| compound | space group | theory | E_form [eV per atom] | lab value |
|---|---|---|---|---|
| V2CaO6 | C2/m | r²SCAN+rVV10 | -2.84 | formation enthalpy = -2330 kJ/mol (298 K) |
| Zn5Cu4La2 | Fmmm | r2SCAN | -0.28 | - |